near-interface V_As–F defect at Al₂O₃ on the cation-terminated In₀.₅Ga₀.₅As(001) surface, d = 2.0 Å into In₀.₅Ga₀.₅As, measured from interface 1 (Al₂O₃ on the upper, cation-terminated (001) face of In₀.₅Ga₀.₅As); HSE06 (remark: one site in one model; one charge is only metastable; its depth differs with its charge; this method missed its lab check); +1/0 trap level above the In₀.₅Ga₀.₅As valence band edge -0.02 eV
missing arsenic atom near the interface of In₀.₅Ga₀.₅As coherently grown on InP(001), at a depth of 9.6 Å in the In₀.₅Ga₀.₅As from interface 2, with 2 Ga + 2 In as nearest neighbors; TASK (remark: one site in one model; a metastable level in HSE06; the same calculation in HSE06 missed its lab check); +1/0 trap level above the In₀.₅Ga₀.₅As valence band edge 0.69 eV